- hexagonal YSi₂(101̄0)/high-temperature BaSiO₃(001) junction: r²SCAN+rVV10 (remark: this method failed a lab check: work of separation) work of separation 0.602 J/m²
- Fm-3m Ni(111) on P63/mmc Tl(10-10), fit 4: r²SCAN+rVV10 work of separation 2.07 J/m², shortest distance across 2.59 Å, contact potential 1.31 eV